[DFT-r2SCAN] Pt2Pd8Te (space group #12): product of resistivity and electron mean free path along the least favourable axis = 15.6 ×10⁻¹⁶ Ω m²